When hureaulite (Mn5(HPO4)2(PO4)2·4H2O) is calculated with r2SCAN+U, the mass density is 3.19 g cm⁻³ and the E_compound − E_competing phases is -8 meV/atom. Experimentally, it has a density of 3.198 g/cm³ (hureaulite, single crystal, natural mineral, red crystals, specific gravity).

We ran HSE06 on CdLi5O3 (P2/c) and found that its calculated electronic band gap is 1.79 eV.

We ran r2SCAN+rVV10 on YAuAs2 (P4/nmm) and found that its magnetic moment per atom is 0.00 Bohr magnetons per atom.

We ran PBEsol on AlBe3Pd2Rh2 (P4/mmm) and found that its logarithmically averaged phonon energy ħω_log is 25.2 meV and its λ⟨ω²⟩ is 164 meV².

We ran PBEsol on K2MoS2 (R-3) and found that its mean atomic volume is 24.2 Å³ per atom.

When Sn2BO3Cl (P321) is calculated with r²SCAN, the mass density is 4.32 g cm⁻³, the E_compound − E_competing phases is 14 meV/atom and the atomization energy per atom is 4.97 eV atom⁻¹.

We ran r2SCAN+rVV10 on Sr2KSbTe4 (R-3m) and found that its mean atomic volume is 37.0 Å³ per atom.

We ran r2SCAN, for the best-conducting or the mean polarisation on CuRhLi2 (P-6m2) (wavelength: 633, thickness: 10) and found that its lowest plasmon energy ħω_p (highest-conductivity or averaged polarization) is 8.39 eV.

When Pb2OF2 (P42/nmc) is calculated with r²SCAN, the shear modulus G is 18 GPa and the Young's modulus (Y) is 46 GPa.

We ran Boltzmann equation in r2SCAN+rVV10 on LuOCl (R-3m) (temperature: 300) and found that its average κL at 300 K (BTE, r2SCAN) is 12.49 W m-1 K-1, its mode-averaged phonon linewidth normalized by frequency at 300 K in r2SCAN with van der Waals corrections is 1.1 % and its Wigner coherence term as a fraction of the total lattice thermal conductivity at 300 K (r2SCAN, Boltzmann transport) is 1 %.

We ran r2SCAN+D4 on AlLi4H3O2 (R-3m) and found that its ΔEf is -1.46 eV atom⁻¹.

When Pa2CS3 (Ibam) is calculated with r2SCAN+rVV10, the calculated electronic band gap is 0.06 eV.